crystal & symmetry & system & theory & remark & conduction-band effective mass [m0] \\
\hline
AgYSSe & P21, No. 4 & at a pressure of 2 GPa & LAK & - & 0.63 \\
TiZn2Ag4GeS8 & C2, No. 5 & - & PBEsol & - & 0.28 \\
aluminum chloride & P21/c, No. 14 & at a pressure of 8 GPa & rev-vdW-DF2 & - & 0.73 \\
ordered Cd0.25Hg0.75S & P-43m, No. 215 & in the MgHg3S4 lattice & r2SCAN & doubtful: the gap is so narrow that the bands may be inverted & 0.03 \\
PdTe2Br6 & P-1 & at 8 GPa & MS-B86bl & - & 0.43 \\
NaHCl2 & Pnnm, No. 58 & +4.5% strain applied along the [010] axis & vdW-DF-cx & - & 0.43 \\
LaSH & P-6m2, No. 187 & at a pressure of 3 GPa & PBEsol & - & 0.36 \\
zirconium disulfide & P63mc, No. 186 & (0001)-plane biaxial strain: -1% & rev-vdW-DF2 & - & 0.63 \\
CF5NS2 & P-1, No. 2 & +2% (100) biaxial strain, out-of-plane dimension fixed & LDA & doubtful & 5.56 \\
C2H7N3O2 & P-1, No. 2 & - & HSE06+D3(BJ) & - & 3.28 \\
ytterbium arsenate & I41/amd, No. 141 & +3% strain applied along the [001] axis & MS0 & - & 0.42 \\
Ti6Ga2Se & Fm-3m & - & optB86b-vdW & doubtful: the gap is so narrow that the bands may be inverted & 1.11 \\
KAlSe2 & I-42d & - & PBEsol & - & 0.25 \\
MgZn5O6 & C222 & -1.6% biaxial strain in the (010) plane & vdW-DF-cx & - & 0.20 \\
SrGeS2 & P4/mmm, No. 123 & - & M06-SX & - & 0.18 \\
PtNi3Ti3Sb4 & Cm, No. 8 & in the Ti3Ni3PtBi4 lattice & r2SCAN & - & 0.92 \\